{"compound": "FePd6Zn5", "space_group": "C2/m", "system": "(100) face, slab thickness = 13.0 Å", "method": "PBEsol+DMFT", "maximum PM-phase persistent d-shell moment [μB]": 2.751, "largest instantaneous d-shell magnetic moment [μB]": 2.847}
{"compound": "L12 FePd3", "space_group": "Pm-3m", "system": "Ni substituting for Fe, 1 in 8", "method": "PBEsol+DMFT", "maximum PM-phase persistent d-shell moment [μB]": 2.989, "largest instantaneous d-shell magnetic moment [μB]": 3.098}
{"compound": "Pt2PdNi4", "space_group": "R3m", "system": "Al_Ni (next to 9 Ni and 3 Pd), 6.25% Al doping", "method": "PBEsol+DMFT", "maximum PM-phase persistent d-shell moment [μB]": 0.556, "largest instantaneous d-shell magnetic moment [μB]": 1.064}
{"compound": "Hf3Zr3CoSb2", "space_group": "P-62m", "method": "PBEsol+DMFT", "maximum PM-phase persistent d-shell moment [μB]": 0.123, "largest instantaneous d-shell magnetic moment [μB]": 1.444}
{"compound": "CaFeNiAs2", "space_group": "I-4m2", "system": "(100) face, slab thickness = 6.0 Å", "method": "PBEsol+DMFT", "remark": "not the ground state", "maximum PM-phase persistent d-shell moment [μB]": 2.046, "largest instantaneous d-shell magnetic moment [μB]": 2.407}
{"compound": "W2V2S7Se", "space_group": "P1", "system": "Ta substituting for V (site 1 of 2), 1 in 4", "method": "PBEsol+DMFT", "maximum PM-phase persistent d-shell moment [μB]": 0.689, "largest instantaneous d-shell magnetic moment [μB]": 1.879}
{"compound": "TlMo2O2Cl7", "space_group": "Pmmn", "system": "neutral V_Cl (site 1 of 3), cell size N_atoms = 24", "method": "PBEsol+DMFT", "maximum PM-phase persistent d-shell moment [μB]": 0.924, "largest instantaneous d-shell magnetic moment [μB]": 1.726}
{"compound": "MnAuAg", "space_group": "I4mm", "system": "(110) face, slab thickness = 11.7 Å", "method": "PBEsol+DMFT", "maximum PM-phase persistent d-shell moment [μB]": 3.966, "largest instantaneous d-shell magnetic moment [μB]": 4.031}
{"compound": "Ta2Nb", "system": "(10-10) film, about 12 Å thick ({211} on the underlying cubic axes), with V for the outermost Ta", "method": "PBEsol+DMFT", "maximum PM-phase persistent d-shell moment [μB]": 1.595, "largest instantaneous d-shell magnetic moment [μB]": 2.460, "quasiparticle mass enhancement": 2.040}
{"compound": "CaCoNiGe2", "space_group": "I-4m2", "method": "PBEsol+DMFT", "maximum PM-phase persistent d-shell moment [μB]": 0.381, "largest instantaneous d-shell magnetic moment [μB]": 1.428, "quasiparticle mass enhancement": 1.480}
{"compound": "La4Fe3CoSn4N4", "space_group": "I-42m", "method": "PBEsol+DMFT", "maximum PM-phase persistent d-shell moment [μB]": 2.061, "largest instantaneous d-shell magnetic moment [μB]": 2.420}
{"compound": "Ni2SiO4", "space_group": "Fd-3m", "system": "Li substituting for Si, 1 in 4", "method": "PBEsol+DMFT", "maximum PM-phase persistent d-shell moment [μB]": 1.833, "largest instantaneous d-shell magnetic moment [μB]": 1.884}
{"compound": "SrCu2O3", "space_group": "Cmmm", "system": "Rb substituting for Sr, 1 in 6", "method": "PBEsol+DMFT", "maximum PM-phase persistent d-shell moment [μB]": 0.631, "largest instantaneous d-shell magnetic moment [μB]": 0.905}
{"compound": "MgZrRh", "space_group": "Pnma", "method": "PBEsol+DMFT", "maximum PM-phase persistent d-shell moment [μB]": 0.000, "largest instantaneous d-shell magnetic moment [μB]": 1.169, "quasiparticle mass enhancement": 1.026}
{"compound": "Ti2CrIr", "space_group": "P4/mmm", "method": "PBEsol+DMFT", "maximum PM-phase persistent d-shell moment [μB]": 0.475, "largest instantaneous d-shell magnetic moment [μB]": 2.037, "quasiparticle mass enhancement": 1.337}
{"compound": "SrNiGe2", "space_group": "Cmcm", "system": "(001) face, slab thickness = 4.2 Å", "method": "PBEsol+DMFT", "maximum PM-phase persistent d-shell moment [μB]": 0.092, "largest instantaneous d-shell magnetic moment [μB]": 0.986, "quasiparticle mass enhancement": 1.144}